Simulation summary

Task: estimate the r²SCAN+rVV10 result for NaTaO3 in the ilmenite (FeTiO3-type) structure (R-3 phase, no external stress) (remark: not checked against measurements; the ilmenite-type cell's phonons weren't tested).
Answer: shortest lattice constant 5.322 Å, middle lattice constant 5.322 Å, longest lattice constant 15.410 Å, volume per formula unit 63.01 Å³ and largest displacement from an ideal site 0.06 Å

Task: estimate the GGA-PBEsol result for a single Cu adatom at a close-packed step on Cu(100) with In in every other edge site (remark: the same calculation in r2SCAN+rVV10 missed its lab check on barriers; the adatom is metastable, as it's lower once it enters or rearranges the surface; it may sink or react before it hops; the added element's arrangement is assumed).
Answer: hopping barrier on the upper terrace 0.627 eV, hopping barrier along the step's foot 0.464 eV, barrier for descending the step by a hop, from its upper edge 0.739 eV, Ehrlich-Schwoebel barrier by a hop (descent saddle less terrace saddle) 0.192 eV, barrier for descending the step by exchange, from its upper edge 0.214 eV and Ehrlich-Schwoebel barrier by exchange (descent saddle less terrace saddle) -0.333 eV

Task: estimate the rev-vdW-DF2 result for the bond scission of adsorbed CHC that gives C2* and H* on ruthenium (10-11).
Answer: C-H distance in the transition state (breaking bond) 1.46 Å, magnitude of the transition state's imaginary frequency (rigid slab) 1037 cm-1, net Bader charge on the adsorbate in the transition state -0.96 e and zero-point correction to the forward barrier -0.18 eV

Q: What does RPBE on rescaled r²SCAN geometries give for a free-standing 0.45 nm thick (100) film of RhAl in Pm-3m (3 atomic layers, both faces Al-terminated, 300 K, current along [010]) (remark: not checked against measurements; the relaxation wasn't fully converged; functionals differ widely on its moments)?
A: The ballistic conductance per width (Fermi level shifted by -0.2 eV) is 5.55 G₀/nm, the ballistic conductance per width (Fermi level shifted by -0.1 eV) is 6.23 G₀/nm, the ballistic conductance per width (Fermi level shifted by +0.1 eV) is 7.17 G₀/nm and the ballistic conductance per width (Fermi level shifted by +0.2 eV) is 7.61 G₀/nm.

Q: What does r²SCAN give for an O atom (bonded to 3 In and 1 Ga; to 2 In and 1 Ga without the defect; 3.71 Å from the defect) at an O vacancy (charge +2; the missing O was bonded to 1 In, 1 Ga and 2 Zn; nearest metals Zn at 1.9 Å, In at 2.4 Å, Zn at 2.8 Å, Ga at 2.8 Å and Ga at 3.6 Å) in amorphous indium gallium zinc oxide with an atomic ratio of In:Ga:Zn = 2:1:1 (remark: such values missed their lab check; a learned potential made the glass; includes a lasting rearrangement of the glass)?
A: The quadrupole coupling C_Q of ¹⁷O is -4.11 MHz and the field-gradient asymmetry η is 0.70.

Q: What does r²SCAN+SOC + Boltzmann transport with a constant mean free path give for HfNi4As2 in P4_2/mnm, tetragonal (r2SCAN-optimized geometry) (remark: the same calculation in r2SCAN missed its lab check)?
A: The ordinary weak-field Hall coefficient at 295 K (negative if electron-like) (field along a) is 0.780 ×10⁻¹⁰ m³/C, the ordinary weak-field Hall coefficient at 295 K (negative if electron-like) (field along c) is -0.517 ×10⁻¹⁰ m³/C and the ordinary weak-field Hall coefficient at 295 K (negative if electron-like) (averaged over directions) is 0.348 ×10⁻¹⁰ m³/C.

Q: What does binary-encounter-Bethe (BEB) theory on Hartree-Fock orbitals with an ωB97M-V threshold give for gaseous InMe(OSiH3) (name: methyl(siloxo)indium) (remark: not checked against measurements)?
A: The electron-impact ionization rate coefficient (Maxwellian electrons, kT = 2 eV) is 4.5e-16 m³/s, the electron-impact ionization rate coefficient (Maxwellian electrons, kT = 3 eV) is 3e-15 m³/s, the electron-impact ionization rate coefficient (Maxwellian electrons, kT = 5 eV) is 1.8e-14 m³/s and the electron-impact ionization rate coefficient (Maxwellian electrons, kT = 10 eV) is 8.7e-14 m³/s.

Task: estimate the HSE result for an O vacancy near the interface of Al2O3 on Ge(001) (1.4 Å into the amorphous Al2O3 from interface 1, the upper (001) face of Ge against Al2O3, at a site bonded to 1 Al + 1 Ge) (remark: one site in one model; one charge is only metastable; includes a wider rearrangement of the stack; the carrier is trapped on other atoms nearby; this method missed its lab check; includes rebonding).
Answer: mass-weighted displacement ΔQ between the charge states (+1/0) 30.7 amu^½ Å

Task: estimate the harmonic transition-state theory on r²SCAN+rVV10//rev-vdW-DF2 result for the fragmentation of surface-bound SiBr3N(CH3)2 into surface-bound N(CH3)2 and SiBr3 on the silicon-terminated (10-11) face of MoSi2 in its hexagonal form (remark: the same calculation in rev-vdW-DF2 missed its lab check on barriers; the surface itself rearranges; a lower path, on which other bonds change too, may exist).
Answer: log10 of the backward rate constant in s⁻¹ (300 °C, per site at unit coverages) -6.8

Q: What does HSE06 ΔSCF on r²SCAN geometries give for a Zn atom (neighbours O at 1.94, 1.96, 1.99 and 2.12 Å; nearest metal Zn at 3.07 Å; 2.71 Å from the defect) at interstitial H (charge +1; as a hydroxyl; nearest metals In at 2.6 Å, Zn at 2.7 Å, Zn at 2.7 Å, Zn at 2.7 Å and Ga at 3.3 Å) in amorphous InGaZnO4 with a low mass density of 5.24 g cm⁻³ (remark: not checked against measurements; a learned potential made the glass; without the cell's charged background, about 0.2 eV higher per unit of positive charge)?
A: The core-level Zn 2p binding-energy shift (relative to its element's mean in the defect-free film) is 0.16 eV.

Task: estimate the r²SCAN+rVV10 result for one Pb atom on free-standing monolayer 1H-MoS2 with a 21.8° tilt boundary of pentagons and heptagons, with S-S bonds (at the transition state for passing through) (remark: the spin state depends on the k-mesh).
Answer: Hirshfeld moment of Pb 0.00 μB and net spin moment 2 μB

Task: estimate the PBE0-D3(BJ) result for the gas-phase reaction Ti(NMe2)2(OH)2 → Ti(NMe2)2(OH) + OH.
Answer: Ti-O distance to the leaving ligand in the reactant 1.829 Å, total Wiberg-Mayer bond order to the leaving ligand 0.91, relaxed force constant of the bond that breaks 309 N/m, Bader charge on the leaving ligand in the reactant -0.63 e and electronic dissociation energy to unrelaxed fragments 502 kJ/mol

Q: What does r²SCAN+rVV10 + transition-state theory with a kT/h prefactor give for a Si dangling orbital (•Si≡Ge2Si) in the near-interface region of HfO2/SiO2 on (001)-oriented Si0.75Ge0.25 strained to the Si lattice (0.6 Å into the Si0.75Ge0.25 from interface 4, the lower (001) face of Si0.75Ge0.25 against SiO2, total charge 0, reaction: Si• + HCl → Si-Cl + H) (remark: one path at one site in one model; a route with other bond changes is lower; the released atom ends up bonded, not free; not checked against measurements)?
A: The log10 of the zero-point-corrected forward rate per second (at 125 °C) is 9.7, the log10 of the zero-point-corrected forward rate per second (at 400 °C) is 11.2, the log10 of the zero-point-corrected reverse rate per second (at 125 °C) is 3.7 and the log10 of the zero-point-corrected reverse rate per second (at 400 °C) is 7.7.

Task: estimate the scalar-relativistic ωB97M-V result for a single gas-phase pair of neutral Cu and Se atoms (pair energy minus the sum of the isolated-atom energies, lowest state found) (remark: not checked against measurements).
Answer: interaction energy (0.25 Å apart) 10060.9 eV, interaction energy (0.3 Å apart) 6643.9 eV, interaction energy (0.35 Å apart) 4391.6 eV, interaction energy (0.4 Å apart) 2999.3 eV, interaction energy (0.45 Å apart) 2135.0 eV and interaction energy (0.5 Å apart) 1562.8 eV

Task: estimate the optB88-vdW//r²SCAN+rVV10 result for the reaction MoO2Cl* + H2 → MoHO2* + HCl on amorphous MoO3 with 4.1 OH per nm² (a model of molybdenum's native oxide), carrying the product of O-H* + MoO2Cl2 → O-MoO2Cl* + HCl (1.46 nm² supercell) (remark: not checked against measurements; an approximate top, which may be no true saddle; one patch of a glass that a learned potential made; the precursor's own reaction is doubtful).
Answer: activation barrier (from the adsorbed state) 1.34 eV and transition-state energy (relative to the separated reactants) 1.27 eV

Task: estimate the CCSD(T) with measured sublimation enthalpies result for the reaction 1/2 [RhCl(CO)2]2(g) + 1/2 H2(g) → Rh(s) + 2 CO(g) + HCl(g).
Answer: reaction enthalpy at 298 K 0.87 eV